Relaxed structures from a DFT study of the reaction AlMe2* → AlMe* + Me* (further dissociation; following AlMe3 → AlMe2* + Me*; the grafted Al is bonded to two O of the surface) on bare monoclinic HfO2(-111)

They can include metastable forms, forms that only their symmetry keeps from distorting, and reference structures, such as a clean host or a free molecule. Many lattices were held, and may come from another functional. Learned potentials proposed many of the starting structures, and made any amorphous part.

A slab (1 Al, 3 C, 9 H, 36 Hf and 72 O atoms), relaxed in r2SCAN+rVV10 with the first 36 atoms held:
121
Lattice="11.8704 0 0 -4.9449 11.0328 0 0 0 25" pbc="T T F"
O 7.924 3.174 6
O 2.319 6.852 6
O -3.286 10.529 6
O 10.59 0.416 6.448
O 4.985 4.093 6.448
O -0.62 7.771 6.448
O 4.385 0.5 6.553
O -1.22 4.177 6.553
O 5.045 7.855 6.553
O 8.164 0.628 6.949
Hf 9.442 2.306 6.904
O 2.559 4.306 6.949
Hf 3.837 5.984 6.904
O -3.046 7.983 6.949
Hf -1.768 9.662 6.904
O 1.771 1.988 7.136
O 8.036 5.665 7.136
O 2.431 9.343 7.136
Hf 3.79 2.556 7.16
Hf -1.815 6.234 7.16
Hf 4.451 9.911 7.16
Hf 6.25 0.095 7.445
Hf 0.579 0.316 7.425
Hf 0.645 3.773 7.445
Hf 6.844 3.994 7.425
Hf 6.91 7.45 7.445
Hf 1.239 7.671 7.425
O 5.826 2.098 7.943
O 0.221 5.776 7.943
O 6.486 9.454 7.943
O -0.571 2.208 8.154
O 5.695 5.886 8.154
O 0.09 9.564 8.154
O 8.513 3.06 8.492
O 2.908 6.738 8.492
O -2.697 10.416 8.492
O 3.731 2.876 9.133
O -1.874 6.559 9.129
O 4.408 10.248 9.127
O 6.625 0.19 9.5
O 1.032 3.859 9.501
O 7.293 7.537 9.501
O 0.231 0.259 9.738
O 6.488 3.938 9.723
O 0.881 7.615 9.733
Hf 5.483 2.025 10.029
Hf -0.122 5.706 10.031
Hf 6.15 9.381 10.034
O 4.217 0.424 10.248
O -1.388 4.104 10.198
O 4.883 7.779 10.204
Hf -0.278 2.242 10.271
Hf 5.979 5.914 10.273
Hf 0.353 9.603 10.301
Hf 8.539 3.536 10.496
Hf 2.939 7.198 10.474
O -1.592 9.021 10.547
Hf -2.673 10.878 10.523
O 9.649 1.676 10.566
O 4.031 5.349 10.559
Hf 8.38 0.097 10.716
Hf 2.764 3.752 10.746
Hf -2.846 7.428 10.741
O 8.015 5.506 11.033
O 2.437 9.196 10.976
O 1.769 1.827 11.052
O 7.222 1.923 11.27
O 1.624 5.612 11.276
O -3.994 9.276 11.296
O 4.525 2.908 11.632
O -1.106 6.561 11.63
O 5.168 10.238 11.639
O -0.253 2.718 12.272
O 5.979 6.338 12.298
O 0.358 9.917 12.329
O 8.812 3.566 12.614
O 3.233 7.301 12.622
O -2.393 10.909 12.691
O 2.418 3.694 12.817
O -3.234 7.325 12.81
O 3.086 11.017 12.786
Hf 2.042 9.08 13.135
Hf 1.404 1.776 13.338
Hf 7.596 1.983 13.324
Hf 7.69 5.428 13.325
Hf 1.994 5.686 13.332
Hf -3.614 9.334 13.35
O 0.194 0.098 13.623
Hf 4.467 3.232 13.601
O 6.49 3.767 13.644
Hf -1.157 6.895 13.604
O 0.873 7.452 13.616
Hf 5.113 10.602 13.609
O 5.692 1.449 13.848
O 0.102 5.134 13.828
O 6.276 8.823 13.83
Hf -1.186 3.471 13.862
Hf 5.095 7.095 13.902
O -1.744 8.843 14.147
Hf -0.59 10.879 14.083
O 9.488 1.589 14.163
O 3.869 5.284 14.209
O 3.262 1.742 14.272
O -2.335 5.341 14.312
O 3.811 9.124 14.49
O 0.314 2.582 14.768
O 6.612 6.254 14.778
O 1.272 9.957 14.786
Al 2.627 9.611 15.932
C -1.114 10.744 16.243
H 2.129 7.082 16.252
H -2.188 10.901 16.429
H 7.761 1.113 16.484
H -0.835 9.785 16.692
C 8.247 0.191 16.829
H 9.328 0.368 16.755
H 4.35 0.51 16.793
C 2.397 7.924 16.909
H 3.298 7.617 17.455
H 1.594 7.984 17.653
H 8.029 0.119 17.902

A slab (1 Al, 3 C, 9 H, 36 Hf and 72 O atoms), relaxed in r2SCAN+rVV10 with the first 36 atoms held:
121
Lattice="11.8704 0 0 -4.9449 11.0328 0 0 0 25" pbc="T T F"
O 7.924 3.174 6
O 2.319 6.852 6
O -3.286 10.529 6
O 10.59 0.416 6.448
O 4.985 4.093 6.448
O -0.62 7.771 6.448
O 4.385 0.5 6.553
O -1.22 4.177 6.553
O 5.045 7.855 6.553
O 8.164 0.628 6.949
Hf 9.442 2.306 6.904
O 2.559 4.306 6.949
Hf 3.837 5.984 6.904
O -3.046 7.983 6.949
Hf -1.768 9.662 6.904
O 1.771 1.988 7.136
O 8.036 5.665 7.136
O 2.431 9.343 7.136
Hf 3.79 2.556 7.16
Hf -1.815 6.234 7.16
Hf 4.451 9.911 7.16
Hf 6.25 0.095 7.445
Hf 0.579 0.316 7.425
Hf 0.645 3.773 7.445
Hf 6.844 3.994 7.425
Hf 6.91 7.45 7.445
Hf 1.239 7.671 7.425
O 5.826 2.098 7.943
O 0.221 5.776 7.943
O 6.486 9.454 7.943
O -0.571 2.208 8.154
O 5.695 5.886 8.154
O 0.09 9.564 8.154
O 8.513 3.06 8.492
O 2.908 6.738 8.492
O -2.697 10.416 8.492
O 3.728 2.899 9.136
O -1.867 6.577 9.118
O 4.411 10.256 9.124
O 6.624 0.193 9.497
O 1.04 3.852 9.502
O 7.293 7.538 9.495
O 0.238 0.267 9.737
O 6.493 3.937 9.72
O 0.874 7.621 9.732
Hf 5.472 2.036 10.022
Hf -0.096 5.703 10.037
Hf 6.145 9.375 10.03
O 4.206 0.429 10.214
O -1.385 4.099 10.165
O 4.882 7.779 10.202
Hf -0.272 2.252 10.27
Hf 5.983 5.914 10.264
Hf 0.35 9.612 10.291
Hf 8.551 3.536 10.488
Hf 2.927 7.173 10.485
Hf -2.675 10.892 10.518
O 9.658 1.673 10.577
O 4.05 5.352 10.57
O -1.583 9.028 10.587
Hf 8.381 0.102 10.704
Hf -2.844 7.426 10.718
Hf 2.75 3.788 10.786
O 8.025 5.5 11.025
O 2.439 9.193 10.956
O 1.77 1.84 11.072
O 7.226 1.92 11.267
O 1.638 5.62 11.266
O -3.996 9.286 11.288
O 4.518 2.899 11.633
O -1.164 6.493 11.601
O 5.169 10.234 11.634
O -0.243 2.771 12.271
O 6.029 6.368 12.283
O 0.408 10.045 12.315
O 8.852 3.557 12.61
O 3.278 7.34 12.655
O -2.389 10.923 12.69
O -3.223 7.341 12.799
O 3.106 11.006 12.787
O 2.419 3.739 12.867
Hf 2.047 9.092 13.07
Hf 1.417 1.818 13.331
Hf 7.612 1.98 13.314
Hf 7.726 5.417 13.299
O 0.794 7.514 13.268
Hf -3.617 9.343 13.331
Hf 2.037 5.773 13.514
Hf -1.162 6.916 13.55
O 0.195 0.126 13.584
Hf 4.497 3.232 13.592
O 6.524 3.757 13.604
Hf 5.14 10.616 13.595
O 5.735 1.425 13.913
Hf -1.163 3.52 13.865
O 0.108 5.197 13.886
Hf 5.138 7.051 13.892
O 6.275 8.842 13.851
O 4.05 5.216 14.118
O -1.734 8.871 14.131
Hf -0.621 10.9 14.058
O 9.469 1.573 14.215
O 3.273 1.737 14.267
O -2.329 5.349 14.303
O 3.816 9.177 14.592
O 0.32 2.601 14.773
O 6.673 6.247 14.771
O 1.259 9.84 14.825
C 2.243 6.754 15.673
H 1.475 7.515 15.94
Al 2.566 9.361 15.854
H 3.221 7.041 16.105
C -1.092 10.758 16.241
H 1.959 5.92 16.337
H -2.162 10.932 16.438
H -0.83 9.79 16.682
H 4.388 0.51 16.796
C 2.916 9.79 17.693
H 3.169 10.851 17.798
H 3.747 9.213 18.107
H 2.037 9.606 18.316

A slab (1 Al, 3 C, 9 H, 36 Hf and 72 O atoms), relaxed in r2SCAN+rVV10 with the first 36 atoms held:
121
Lattice="11.8704 0 0 -4.9449 11.0328 0 0 0 25" pbc="T T F"
O 7.925 3.174 6
O 2.319 6.852 6
O -3.286 10.529 6
O 10.59 0.415 6.448
O 4.985 4.093 6.448
O -0.62 7.771 6.448
O 4.385 0.5 6.553
O -1.22 4.177 6.553
O 5.045 7.855 6.553
O 8.164 0.628 6.949
Hf 9.442 2.306 6.904
O 2.559 4.306 6.949
Hf 3.837 5.984 6.904
O -3.046 7.983 6.949
Hf -1.768 9.662 6.904
O 1.771 1.988 7.136
O 8.036 5.665 7.136
O 2.431 9.343 7.136
Hf 3.791 2.556 7.16
Hf -1.815 6.234 7.16
Hf 4.451 9.911 7.16
Hf 6.25 0.095 7.445
Hf 0.579 0.316 7.425
Hf 0.645 3.773 7.445
Hf 6.844 3.994 7.425
Hf 6.91 7.45 7.445
Hf 1.239 7.671 7.425
O 5.826 2.099 7.943
O 0.221 5.776 7.943
O 6.486 9.454 7.943
O -0.571 2.208 8.154
O 5.695 5.886 8.154
O 0.089 9.564 8.154
O 8.513 3.061 8.492
O 2.908 6.738 8.492
O -2.697 10.416 8.492
O 3.731 2.877 9.132
O -1.874 6.558 9.129
O 4.407 10.248 9.126
O 6.625 0.19 9.5
O 1.033 3.86 9.501
O 7.293 7.537 9.5
O 0.231 0.259 9.737
O 6.489 3.938 9.721
O 0.882 7.615 9.732
Hf 5.484 2.025 10.029
Hf -0.122 5.707 10.03
Hf 6.15 9.381 10.033
O 4.217 0.424 10.247
O -1.388 4.105 10.197
O 4.883 7.78 10.203
Hf -0.277 2.243 10.271
Hf 5.98 5.914 10.272
Hf 0.353 9.603 10.3
Hf 8.54 3.537 10.495
Hf 2.94 7.199 10.473
O -1.593 9.021 10.545
Hf -2.673 10.878 10.521
O 9.649 1.676 10.565
O 4.031 5.35 10.558
Hf 8.38 0.097 10.716
Hf 2.765 3.753 10.746
Hf -2.846 7.428 10.741
O 8.015 5.506 11.033
O 2.437 9.196 10.976
O 1.769 1.828 11.05
O 7.222 1.923 11.27
O 1.625 5.613 11.276
O -3.994 9.277 11.295
O 4.526 2.91 11.63
O -1.105 6.562 11.63
O 5.168 10.239 11.638
O -0.253 2.719 12.271
O 5.978 6.337 12.298
O 0.356 9.913 12.329
O 8.812 3.566 12.614
O 3.233 7.303 12.623
O -2.394 10.909 12.69
O 2.419 3.694 12.816
O -3.234 7.325 12.809
O 3.086 11.017 12.786
Hf 2.042 9.081 13.135
Hf 1.404 1.776 13.336
Hf 7.596 1.982 13.324
Hf 7.692 5.427 13.324
Hf 1.994 5.687 13.332
Hf -3.615 9.334 13.349
O 0.194 0.098 13.623
Hf 4.467 3.231 13.6
O 6.49 3.766 13.646
Hf -1.156 6.895 13.603
O 0.874 7.452 13.62
Hf 5.113 10.602 13.608
O 5.69 1.449 13.843
O 0.102 5.134 13.828
O 6.274 8.823 13.828
Hf -1.186 3.471 13.863
Hf 5.096 7.094 13.901
O -1.744 8.843 14.147
Hf -0.591 10.878 14.083
O 9.49 1.589 14.16
O 3.869 5.283 14.208
O 3.261 1.742 14.271
O -2.334 5.342 14.311
O 3.807 9.129 14.494
O 0.316 2.584 14.767
O 6.613 6.255 14.777
O 1.268 9.962 14.782
Al 2.621 9.624 15.931
C -1.117 10.742 16.243
H 2.07 7.113 16.263
H 7.764 1.137 16.428
H -2.19 10.899 16.433
H -0.835 9.785 16.693
C 8.225 0.219 16.816
H 9.309 0.386 16.792
H 4.348 0.51 16.791
C 2.376 7.944 16.917
H 3.28 7.613 17.443
H 1.589 8.023 17.678
H 7.951 0.173 17.877

A slab (1 Al, 3 C, 9 H, 36 Hf and 72 O atoms), relaxed in r2SCAN+rVV10 with the first 36 atoms held:
121
Lattice="11.8704 0 0 -4.9449 11.0328 0 0 0 25" pbc="T T F"
O 7.925 3.174 6
O 2.319 6.852 6
O -3.286 10.529 6
O 10.59 0.415 6.448
O 4.985 4.093 6.448
O -0.62 7.771 6.448
O 4.385 0.5 6.553
O -1.22 4.177 6.553
O 5.045 7.855 6.553
O 8.164 0.628 6.949
Hf 9.442 2.306 6.904
O 2.559 4.306 6.949
Hf 3.837 5.984 6.904
O -3.046 7.983 6.949
Hf -1.768 9.662 6.904
O 1.771 1.988 7.136
O 8.036 5.665 7.136
O 2.431 9.343 7.136
Hf 3.791 2.556 7.16
Hf -1.815 6.234 7.16
Hf 4.451 9.911 7.16
Hf 6.25 0.095 7.445
Hf 0.579 0.316 7.425
Hf 0.645 3.773 7.445
Hf 6.844 3.994 7.425
Hf 6.91 7.45 7.445
Hf 1.239 7.671 7.425
O 5.826 2.099 7.943
O 0.221 5.776 7.943
O 6.486 9.454 7.943
O -0.571 2.208 8.154
O 5.695 5.886 8.154
O 0.089 9.564 8.154
O 8.513 3.061 8.492
O 2.908 6.738 8.492
O -2.697 10.416 8.492
O 3.721 2.899 9.133
O -1.889 6.54 9.123
O 4.404 10.202 9.116
O 6.612 0.181 9.498
O 1.019 3.836 9.496
O 7.299 7.51 9.503
O 0.243 0.264 9.73
O 6.508 3.94 9.713
O 0.87 7.629 9.708
Hf 5.463 2.041 10.028
Hf -0.098 5.71 10.035
Hf 6.151 9.355 10.025
O 4.896 7.761 10.24
O 4.213 0.432 10.252
Hf -0.265 2.237 10.267
O -1.377 4.1 10.287
Hf 5.993 5.895 10.276
Hf 0.349 9.598 10.303
O 9.646 1.659 10.513
Hf 8.549 3.488 10.502
Hf 2.925 7.171 10.488
O -1.608 9.042 10.543
Hf -2.678 10.897 10.51
O 4.062 5.352 10.571
Hf 8.374 0.093 10.662
Hf -2.84 7.432 10.727
Hf 2.74 3.801 10.777
O 2.42 9.165 10.994
O 1.77 1.852 11.082
O 8.067 5.438 11.104
O 1.646 5.629 11.196
O 7.21 1.936 11.266
O -3.997 9.286 11.287
O 4.503 2.93 11.619
O -1.098 6.643 11.58
O 5.196 10.242 11.598
O -0.306 2.589 12.291
O 6.048 6.32 12.299
O 0.347 9.929 12.343
O 3.254 7.308 12.712
O -2.444 10.937 12.688
O 3.12 11.008 12.662
O 8.904 3.363 12.789
O -3.218 7.348 12.801
O 2.396 3.737 12.869
Hf 2.04 9.091 13.15
Hf 1.382 1.788 13.35
Hf -3.622 9.345 13.332
Hf 7.518 1.89 13.371
Hf 7.726 5.393 13.35
O 0.078 5.195 13.468
Hf -1.149 6.981 13.541
Hf 4.453 3.244 13.58
O 6.513 3.749 13.623
Hf 2.064 5.74 13.585
O 0.845 7.535 13.618
Hf 5.14 10.524 13.566
O 0.171 0.104 13.726
O 5.62 1.469 13.785
Hf -1.079 3.681 13.788
O 6.262 8.801 13.768
Hf 5.146 7.03 13.885
O 4.074 5.229 14.137
O -1.755 8.91 14.139
Hf -0.635 10.9 14.069
O 3.228 1.744 14.287
O -2.283 5.42 14.31
O 3.819 9.224 14.536
O 1.384 10.19 14.747
O 8.78 0.91 14.77
O 0.245 2.655 14.773
O 6.699 6.267 14.786
Al 2.926 10.505 15.575
C 1.854 5.875 15.805
H 0.858 6.161 16.168
H 2.556 6.609 16.237
C -1.043 10.74 16.246
H 2.107 4.913 16.272
H -2.118 10.839 16.463
H -0.699 9.794 16.675
H 4.398 0.525 16.789
C 3.065 10.43 17.499
H 2.717 9.466 17.885
H 4.088 10.582 17.857
H 7.388 0.167 17.969

A slab (1 Al, 3 C, 9 H, 36 Hf and 72 O atoms), relaxed in r2SCAN+rVV10 with the first 36 atoms held:
121
Lattice="11.8704 0 0 -4.9449 11.0328 0 0 0 25" pbc="T T F"
O 7.925 3.174 6
O 2.319 6.852 6
O -3.286 10.529 6
O 10.59 0.415 6.448
O 4.985 4.093 6.448
O -0.62 7.771 6.448
O 4.385 0.5 6.553
O -1.22 4.177 6.553
O 5.045 7.855 6.553
O 8.164 0.628 6.949
Hf 9.442 2.306 6.904
O 2.559 4.306 6.949
Hf 3.837 5.984 6.904
O -3.046 7.983 6.949
Hf -1.768 9.662 6.904
O 1.771 1.988 7.136
O 8.036 5.665 7.136
O 2.431 9.343 7.136
Hf 3.791 2.556 7.16
Hf -1.815 6.234 7.16
Hf 4.451 9.911 7.16
Hf 6.25 0.095 7.445
Hf 0.579 0.316 7.425
Hf 0.645 3.773 7.445
Hf 6.844 3.994 7.425
Hf 6.91 7.45 7.445
Hf 1.239 7.671 7.425
O 5.826 2.099 7.943
O 0.221 5.776 7.943
O 6.486 9.454 7.943
O -0.571 2.208 8.154
O 5.695 5.886 8.154
O 0.089 9.564 8.154
O 8.513 3.061 8.492
O 2.908 6.738 8.492
O -2.697 10.416 8.492
O 3.721 2.899 9.133
O -1.889 6.54 9.123
O 4.404 10.203 9.116
O 6.612 0.181 9.498
O 1.019 3.836 9.496
O 7.3 7.509 9.503
O 0.243 0.264 9.73
O 6.508 3.94 9.713
O 0.87 7.629 9.708
Hf 5.463 2.041 10.028
Hf -0.098 5.71 10.035
Hf 6.151 9.354 10.025
O 4.896 7.761 10.24
O 4.213 0.432 10.252
Hf -0.265 2.238 10.267
O -1.377 4.1 10.285
Hf 5.992 5.895 10.276
Hf 0.349 9.598 10.303
O 9.646 1.659 10.514
Hf 8.549 3.488 10.502
Hf 2.925 7.171 10.487
O -1.608 9.042 10.544
Hf -2.678 10.896 10.51
O 4.062 5.352 10.571
Hf 8.374 0.093 10.662
Hf -2.84 7.431 10.727
Hf 2.74 3.801 10.777
O 2.421 9.165 10.994
O 1.77 1.852 11.082
O 8.067 5.438 11.105
O 1.645 5.629 11.196
O 7.21 1.936 11.267
O -3.997 9.286 11.287
O 4.504 2.931 11.618
O -1.099 6.641 11.58
O 5.196 10.242 11.598
O -0.304 2.593 12.29
O 6.048 6.32 12.3
O 0.347 9.929 12.342
O 3.254 7.308 12.712
O -2.445 10.938 12.688
O 3.12 11.007 12.663
O 8.905 3.363 12.791
O -3.219 7.348 12.801
O 2.397 3.738 12.87
Hf 2.039 9.091 13.15
Hf 1.382 1.789 13.349
Hf -3.622 9.345 13.332
Hf 7.519 1.89 13.372
Hf 7.726 5.393 13.35
O 0.08 5.196 13.474
Hf -1.15 6.981 13.541
Hf 4.454 3.243 13.579
O 6.513 3.749 13.624
Hf 2.066 5.742 13.586
O 0.844 7.535 13.617
Hf 5.14 10.523 13.566
O 0.171 0.105 13.724
O 5.621 1.468 13.785
Hf -1.079 3.682 13.789
O 6.262 8.802 13.767
Hf 5.145 7.03 13.885
O 4.076 5.229 14.134
O -1.755 8.91 14.138
Hf -0.635 10.9 14.069
O 3.228 1.744 14.287
O -2.284 5.42 14.31
O 3.819 9.222 14.537
O 1.383 10.19 14.747
O 8.781 0.909 14.77
O 0.244 2.654 14.773
O 6.7 6.268 14.786
Al 2.925 10.504 15.576
C 1.872 5.895 15.806
H 0.873 6.165 16.175
H 2.561 6.65 16.219
C -1.052 10.739 16.244
H 2.15 4.946 16.285
H -2.129 10.838 16.452
H -0.714 9.791 16.674
H 4.384 0.522 16.793
C 3.056 10.439 17.5
H 2.644 9.505 17.897
H 4.086 10.528 17.862
H 7.431 0.222 17.958

A slab (1 Al, 3 C, 9 H, 36 Hf and 72 O atoms), relaxed in r2SCAN+rVV10 with the first 36 atoms held:
121
Lattice="11.8704 0 0 -4.9449 11.0328 0 0 0 25" pbc="T T F"
O 7.925 3.174 6
O 2.319 6.852 6
O -3.286 10.529 6
O 10.59 0.415 6.448
O 4.985 4.093 6.448
O -0.62 7.771 6.448
O 4.385 0.5 6.553
O -1.22 4.177 6.553
O 5.045 7.855 6.553
O 8.164 0.628 6.949
Hf 9.442 2.306 6.904
O 2.559 4.306 6.949
Hf 3.837 5.984 6.904
O -3.046 7.983 6.949
Hf -1.768 9.662 6.904
O 1.771 1.988 7.136
O 8.036 5.665 7.136
O 2.431 9.343 7.136
Hf 3.791 2.556 7.16
Hf -1.815 6.234 7.16
Hf 4.451 9.911 7.16
Hf 6.25 0.095 7.445
Hf 0.579 0.316 7.425
Hf 0.645 3.773 7.445
Hf 6.844 3.994 7.425
Hf 6.91 7.45 7.445
Hf 1.239 7.671 7.425
O 5.826 2.099 7.943
O 0.221 5.776 7.943
O 6.486 9.454 7.943
O -0.571 2.208 8.154
O 5.695 5.886 8.154
O 0.089 9.564 8.154
O 8.513 3.061 8.492
O 2.908 6.738 8.492
O -2.697 10.416 8.492
O 3.729 2.89 9.127
O -1.876 6.559 9.131
O 4.402 10.241 9.116
O 6.614 0.178 9.495
O 1.031 3.867 9.498
O 7.303 7.518 9.508
O 0.238 0.27 9.733
O 6.491 3.947 9.723
O 0.882 7.627 9.72
Hf 5.507 2.026 10.04
Hf -0.127 5.708 10.021
Hf 6.144 9.382 10.022
O 4.217 0.426 10.246
O -1.391 4.112 10.218
O 4.886 7.769 10.171
Hf -0.279 2.26 10.278
Hf 5.987 5.906 10.28
Hf 0.348 9.61 10.296
O 9.672 1.664 10.537
Hf 8.526 3.49 10.526
Hf 2.945 7.217 10.456
Hf -2.677 10.895 10.513
O 4.04 5.353 10.593
O -1.598 9.031 10.558
Hf 8.37 0.132 10.708
Hf 2.762 3.754 10.73
Hf -2.847 7.433 10.738
O 2.417 9.203 10.987
O 1.75 1.844 11.07
O 8.045 5.467 11.097
O 7.218 1.932 11.257
O 1.625 5.635 11.264
O -3.992 9.295 11.285
O 4.471 2.864 11.616
O -1.073 6.606 11.623
O 5.155 10.191 11.605
O -0.256 2.771 12.292
O 6.021 6.41 12.29
O 0.35 9.932 12.36
O 3.249 7.313 12.597
O 8.086 0.038 12.729
O 8.947 3.377 12.662
O -2.402 10.948 12.688
O 2.406 3.728 12.823
O -3.215 7.373 12.8
Hf 2.061 9.112 13.125
Hf 1.358 1.81 13.338
Hf 7.693 5.422 13.338
Hf 2.028 5.73 13.298
Hf -3.589 9.358 13.33
O 6.454 3.806 13.373
O 0.173 0.113 13.603
Hf 7.628 1.992 13.584
Hf 4.46 3.268 13.56
Hf -1.131 7.008 13.574
Hf 5.162 10.47 13.595
O 0.921 7.511 13.69
O 0.132 5.214 13.831
O 5.676 1.549 13.932
Hf -1.164 3.671 13.874
Hf 5.099 7.083 13.895
O 6.332 8.786 13.872
Hf -0.583 10.957 14.068
O 3.876 5.31 14.204
O -2.295 5.48 14.247
O -1.729 8.915 14.158
O 3.234 1.77 14.26
O 3.839 9.001 14.485
O 0.192 2.58 14.776
O 6.603 6.209 14.785
O 1.448 10.163 14.755
O 8.969 0.584 14.879
C 8.425 3.122 15.481
Al 3.009 10.29 15.608
H 8.087 4.13 15.745
H 9.432 2.995 15.932
H 7.85 2.439 16.131
C -1.001 10.761 16.237
H -2.076 10.851 16.455
H -0.651 9.812 16.655
H 4.439 0.544 16.784
C 3.091 10.049 17.524
H 2.624 9.111 17.842
H 4.117 10.056 17.903
H 2.556 10.855 18.039

A slab (1 Al, 3 C, 9 H, 36 Hf and 72 O atoms), relaxed in r2SCAN+rVV10 with the first 36 atoms held:
121
Lattice="11.8704 0 0 -4.9449 11.0328 0 0 0 25" pbc="T T F"
O 7.924 3.174 6
O 2.319 6.852 6
O -3.286 10.529 6
O 10.59 0.416 6.448
O 4.985 4.093 6.448
O -0.62 7.771 6.448
O 4.385 0.5 6.553
O -1.22 4.177 6.553
O 5.045 7.855 6.553
O 8.164 0.628 6.949
Hf 9.442 2.306 6.904
O 2.559 4.306 6.949
Hf 3.837 5.984 6.904
O -3.046 7.983 6.949
Hf -1.768 9.662 6.904
O 1.771 1.988 7.136
O 8.036 5.665 7.136
O 2.431 9.343 7.136
Hf 3.79 2.556 7.16
Hf -1.815 6.234 7.16
Hf 4.451 9.911 7.16
Hf 6.25 0.095 7.445
Hf 0.579 0.316 7.425
Hf 0.645 3.773 7.445
Hf 6.844 3.994 7.425
Hf 6.91 7.45 7.445
Hf 1.239 7.671 7.425
O 5.826 2.098 7.943
O 0.221 5.776 7.943
O 6.486 9.454 7.943
O -0.571 2.208 8.154
O 5.695 5.886 8.154
O 0.09 9.564 8.154
O 8.513 3.06 8.492
O 2.908 6.738 8.492
O -2.697 10.416 8.492
O 3.737 2.884 9.125
O -1.862 6.586 9.135
O 4.386 10.221 9.133
O 6.631 0.171 9.496
O 1.029 3.859 9.499
O 7.301 7.549 9.51
O 0.223 0.248 9.726
O 6.496 3.95 9.74
O 0.894 7.623 9.726
Hf 5.491 2.028 10.02
Hf -0.124 5.706 10.035
Hf 6.146 9.373 10.034
O 4.21 0.431 10.207
O -1.384 4.103 10.188
O 4.883 7.78 10.234
Hf -0.29 2.235 10.262
Hf 5.987 5.931 10.334
Hf 0.368 9.592 10.261
O 9.633 1.669 10.548
Hf 8.536 3.553 10.493
Hf 2.945 7.2 10.496
Hf -2.681 10.881 10.49
O 4.026 5.348 10.561
O -1.567 9.031 10.587
Hf 8.371 0.09 10.73
Hf 2.763 3.755 10.724
Hf -2.828 7.421 10.774
O 1.756 1.821 11.024
O 8.054 5.537 11.043
O 2.413 9.179 11.071
O 7.216 1.927 11.258
O 1.632 5.615 11.265
O -4.001 9.265 11.316
O 4.519 2.886 11.624
O -1.094 6.54 11.646
O 5.168 10.258 11.63
O -0.29 2.669 12.269
O 5.972 6.279 12.334
O 0.427 10.106 12.269
O 8.822 3.546 12.586
O -2.384 10.906 12.623
O 3.214 7.29 12.667
O 8 0.022 12.806
O 2.38 3.663 12.78
O -3.112 7.385 12.905
Hf 1.386 1.806 13.324
Hf 7.618 2.018 13.31
Hf 2.031 5.672 13.307
Hf 2.085 9.094 13.271
Hf 7.608 5.48 13.371
Hf -3.663 9.361 13.369
O 0.215 0.125 13.605
Hf 4.471 3.253 13.582
O 0.864 7.455 13.56
Hf 5.103 10.618 13.594
O 6.504 3.762 13.712
O 0.1 5.094 13.733
Hf -1.123 6.776 13.665
Hf -0.582 10.968 13.738
O 5.716 1.438 13.823
Hf -1.224 3.439 13.854
O 6.32 8.871 13.903
O 3.909 5.167 14.061
Hf 4.996 7.192 14.121
O 9.464 1.604 14.223
O 3.265 1.718 14.277
O -2.331 5.266 14.318
O 3.862 9.169 14.284
O -1.768 9.088 14.4
O 0.321 2.605 14.764
O 6.674 6.348 14.815
O 0.739 9.793 14.832
H -0.252 6.08 15.796
Al -0.554 8.954 15.794
H 2.797 7.06 15.974
C 3.898 7.029 16.094
C -0.464 7.034 16.291
H 4.127 6.104 16.635
H 4.132 7.884 16.744
H 3.674 0.135 16.934
H 0.419 7.137 16.945
H -1.316 6.847 16.954
C -1.102 10.129 17.252
H -2.032 9.797 17.727
H -0.34 10.177 18.039
